First-principles data

compound, space group, functional, result
K2BaZn2Se4, C2/m, r²SCAN+rVV10, potassium 3p occupation number per atom 6.0; band center ε_3p − E_VBM of occupied K states -13.65 eV; barium 5p occupation number per atom 6.0; band center ε_5p − E_VBM of occupied Ba states -12.27 eV; zinc 3d occupation number per atom 10; band center ε_3d − E_VBM of occupied Zn states -6.53 eV
Ba8Pd2As, P-1, r²SCAN+rVV10, "barium 5p occupation number per atom 6.0; barium 5p band centre (filled states only, Fermi level at zero) -14.43 eV; palladium 4d occupation number per atom 9.7; palladium 4d band centre (filled states only, Fermi level at zero) -2.74 eV; arsenic 4s occupation number per atom 1.9; arsenic 4s band centre (filled states only, Fermi level at zero) -10.09 eV"
PtAl4B, I4_1/amd, r2SCAN, "platinum 5d occupation number per atom 9.0; platinum 5d band centre (filled states only, Fermi level at zero) -4.98 eV; aluminum 3p occupation number per atom 1.9; aluminum 3p band centre (filled states only, Fermi level at zero) -4.52 eV; boron 2p occupation number per atom 2.9; boron 2p band centre (filled states only, Fermi level at zero) -3.81 eV"
Na2CdO2, P2_1/c, r2SCAN, cadmium 4d occupation number per atom 9.9; band center ε_4d − E_VBM of occupied Cd states -6.73 eV; oxygen 2p occupation number per atom 5.3; band center ε_2p − E_VBM of occupied O states -1.22 eV
Zn7Al2, P-31m, r2SCAN, "zinc 3d occupation number per atom 10; zinc 3d band centre (filled states only, Fermi level at zero) -7.90 eV; aluminum 3p occupation number per atom 3.0; aluminum 3p band centre (filled states only, Fermi level at zero) -4.49 eV"
Pd4CuAgAu2, P4/mmm, r2SCAN, "gold 5d occupation number per atom 9.7; gold 5d band centre (filled states only, Fermi level at zero) -4.10 eV"
Cu2SbAs, Amm2, r2SCAN, "copper 3d occupation number per atom 9.7; copper 3d band centre (filled states only, Fermi level at zero) -3.37 eV; antimony 5s occupation number per atom 1.8; antimony 5s band centre (filled states only, Fermi level at zero) -9.38 eV; antimony 5p occupation number per atom 3.5; antimony 5p band centre (filled states only, Fermi level at zero) -3.52 eV"
Sc2PtSb, Amm2, r2SCAN, "scandium 3d occupation number per atom 1.8; scandium 3d band centre (filled states only, Fermi level at zero) -2.48 eV; platinum 5d occupation number per atom 9.0; platinum 5d band centre (filled states only, Fermi level at zero) -3.70 eV; antimony 5s occupation number per atom 1.6; antimony 5s band centre (filled states only, Fermi level at zero) -10.44 eV"
La2Pt5Cu5, Pmmm, r2SCAN, "lanthanum 5d occupation number per atom 2.1; lanthanum 5d band centre (filled states only, Fermi level at zero) -3.43 eV; lanthanum 4f occupation number per atom 0.2; lanthanum 4f band centre (filled states only, Fermi level at zero) -2.49 eV; platinum 5d occupation number per atom 9.1; platinum 5d band centre (filled states only, Fermi level at zero) -3.38 eV"
ScTaAl4, F-43m, r2SCAN, "scandium 3d occupation number per atom 1.9; scandium 3d band centre (filled states only, Fermi level at zero) -1.83 eV; tantalum 5d occupation number per atom 4.2; tantalum 5d band centre (filled states only, Fermi level at zero) -1.65 eV; aluminum 3p occupation number per atom 2.3; aluminum 3p band centre (filled states only, Fermi level at zero) -4.02 eV"
Pb3Zr2TiO9, Cm, r2SCAN, titanium 3d occupation number per atom 2.0; band center ε_3d − E_VBM of occupied Ti states -3.12 eV; oxygen 2p occupation number per atom 4.9; band center ε_2p − E_VBM of occupied O states -2.27 eV
NaTiCl2F2, C2/c, r²SCAN+U, titanium 3d occupation number per atom 2.1; band center ε_3d − E_VBM of occupied Ti states -2.71 eV; chlorine 3p occupation number per atom 5.5; band center ε_3p − E_VBM of occupied Cl states -2.98 eV; fluorine 2p occupation number per atom 5.6; band center ε_2p − E_VBM of occupied F states -5.04 eV
SrRh6SiAs3, P-6m2, r2SCAN, "arsenic 4p occupation number per atom 3.5; arsenic 4p band centre (filled states only, Fermi level at zero) -4.66 eV"
Ag2Zn2Al3, C2/m, r2SCAN, "silver 4d occupation number per atom 9.8; silver 4d band centre (filled states only, Fermi level at zero) -5.58 eV; zinc 3d occupation number per atom 10; zinc 3d band centre (filled states only, Fermi level at zero) -7.99 eV; aluminum 3p occupation number per atom 2.6; aluminum 3p band centre (filled states only, Fermi level at zero) -4.00 eV"
NpO2(SO4), P2_1/c, r²SCAN+U, neptunium 6d occupation number per atom 1.6; band center ε_6d − E_VBM of occupied Np states -3.91 eV; neptunium 5f occupation number per atom 3.7; band center ε_5f − E_VBM of occupied Np states -1.60 eV; sulfur 3p occupation number per atom 1.2; band center ε_3p − E_VBM of occupied S states -6.19 eV
Mn2FeRuN4, P1, r2SCAN, "manganese 3d occupation number per atom 5.3; manganese 3d band centre (filled states only, Fermi level at zero) -3.39 eV; iron 3d occupation number per atom 6.3; iron 3d band centre (filled states only, Fermi level at zero) -3.34 eV; ruthenium 4d occupation number per atom 6.4; ruthenium 4d band centre (filled states only, Fermi level at zero) -3.75 eV"
chalcopyrite InAlAs2, I-42d, r²SCAN+rVV10, indium 5s occupation number per atom 1.0; band center ε_5s − E_VBM of occupied In states -5.66 eV; indium 5p occupation number per atom 1.7; aluminum 3p occupation number per atom 1.7; arsenic 4s occupation number per atom 1.5; band center ε_4s − E_VBM of occupied As states -10.67 eV
K3NaMn2Cl9, P-3m1, r²SCAN+U+rVV10, "potassium 3p occupation number per atom 6.0; potassium 3p band centre (filled states only, Fermi level at zero) -12.70 eV; manganese 3d occupation number per atom 5.1; manganese 3d band centre (filled states only, Fermi level at zero) -3.78 eV; chlorine 3p occupation number per atom 5.7; chlorine 3p band centre (filled states only, Fermi level at zero) -2.48 eV"
MgV3Ru4, P4/mmm, r2SCAN, "vanadium 3d occupation number per atom 3.8; vanadium 3d band centre (filled states only, Fermi level at zero) -2.94 eV; ruthenium 4d occupation number per atom 7.4; ruthenium 4d band centre (filled states only, Fermi level at zero) -3.26 eV"
K2BaRuO4, I-4m2, r2SCAN, potassium 3p occupation number per atom 5.9; band center ε_3p − E_VBM of occupied K states -13.14 eV; barium 5p occupation number per atom 5.9; band center ε_5p − E_VBM of occupied Ba states -12.11 eV; ruthenium 4d occupation number per atom 5.9; band center ε_4d − E_VBM of occupied Ru states -3.30 eV
Ag3OsBr2Cl6, C2/m, r²SCAN+rVV10, silver 4d occupation number per atom 9.8; band center ε_4d − E_VBM of occupied Ag states -2.75 eV; osmium 5d occupation number per atom 6.0; band center ε_5d − E_VBM of occupied Os states -4.03 eV; bromine 4p occupation number per atom 5.5; band center ε_4p − E_VBM of occupied Br states -2.56 eV
Sc5Zn4Al, P4/mmm, r2SCAN, "scandium 3d occupation number per atom 2.1; scandium 3d band centre (filled states only, Fermi level at zero) -1.61 eV; zinc 3d occupation number per atom 9.9; zinc 3d band centre (filled states only, Fermi level at zero) -7.26 eV; aluminum 3p occupation number per atom 2.6; aluminum 3p band centre (filled states only, Fermi level at zero) -2.45 eV"
BaAlH4I, C2/m, r2SCAN, barium 5p occupation number per atom 6.0; band center ε_5p − E_VBM of occupied Ba states -11.97 eV; aluminum 3p occupation number per atom 1.8; band center ε_3p − E_VBM of occupied Al states -2.10 eV; hydrogen 1s occupation number per atom 1.3; band center ε_1s − E_VBM of occupied H states -2.36 eV
LaPd2Ga, Pnma, r2SCAN, "lanthanum 5d occupation number per atom 2.0; lanthanum 5d band centre (filled states only, Fermi level at zero) -2.56 eV; lanthanum 4f occupation number per atom 0.2; lanthanum 4f band centre (filled states only, Fermi level at zero) -2.16 eV; palladium 4d occupation number per atom 9.2; palladium 4d band centre (filled states only, Fermi level at zero) -3.23 eV"
Tb5O4(SeO3)2Cl3, C2/m, r2SCAN, terbium 5d occupation number per atom 1.2; band center ε_5d − E_VBM of occupied Tb states -2.45 eV; selenium 4p occupation number per atom 2.1; band center ε_4p − E_VBM of occupied Se states -5.26 eV; chlorine 3p occupation number per atom 5.5; band center ε_3p − E_VBM of occupied Cl states -1.32 eV
Ba2SeS, Pmmn, r²SCAN+rVV10, barium 5p occupation number per atom 6.0; band center ε_5p − E_VBM of occupied Ba states -11.78 eV; selenium 4p occupation number per atom 5.5; band center ε_4p − E_VBM of occupied Se states -0.74 eV; sulfur 3p occupation number per atom 5.5; band center ε_3p − E_VBM of occupied S states -0.94 eV
Mo6Fe7, R-3m, r2SCAN, "molybdenum 4d occupation number per atom 5.3; molybdenum 4d band centre (filled states only, Fermi level at zero) -2.60 eV; iron 3d occupation number per atom 6.7; iron 3d band centre (filled states only, Fermi level at zero) -2.70 eV"
C15H15ClN2O3, P-1, r²SCAN+rVV10, carbon 2p occupation number per atom 2.7; band center ε_2p − E_VBM of occupied C states -4.45 eV; hydrogen 1s occupation number per atom 0.7; band center ε_1s − E_VBM of occupied H states -4.66 eV; oxygen 2p occupation number per atom 4.6; band center ε_2p − E_VBM of occupied O states -3.05 eV
AgHgRhF6, P-31c, r2SCAN, silver 4d occupation number per atom 9.9; band center ε_4d − E_VBM of occupied Ag states -1.11 eV; mercury 5d occupation number per atom 9.9; band center ε_5d − E_VBM of occupied Hg states -5.56 eV; rhodium 4d occupation number per atom 7.0; band center ε_4d − E_VBM of occupied Rh states -2.04 eV
C18H36F6N4NiO6S4, P-1, r²SCAN+rVV10, carbon 2p occupation number per atom 2.8; band center ε_2p − E_VBM of occupied C states -5.86 eV; oxygen 2p occupation number per atom 4.8; band center ε_2p − E_VBM of occupied O states -4.14 eV; sulfur 3p occupation number per atom 2.7; band center ε_3p − E_VBM of occupied S states -3.57 eV
Y2Sc3Si4, Pnma, r2SCAN, "yttrium 4d occupation number per atom 2.2; yttrium 4d band centre (filled states only, Fermi level at zero) -2.31 eV; scandium 3d occupation number per atom 1.9; scandium 3d band centre (filled states only, Fermi level at zero) -1.85 eV; silicon 3p occupation number per atom 3.2; silicon 3p band centre (filled states only, Fermi level at zero) -2.61 eV"
Zn2P2S7, C2, r2SCAN, zinc 3d occupation number per atom 10; band center ε_3d − E_VBM of occupied Zn states -6.36 eV; phosphorus 3p occupation number per atom 2.8; sulfur 3p occupation number per atom 4.7; band center ε_3p − E_VBM of occupied S states -2.60 eV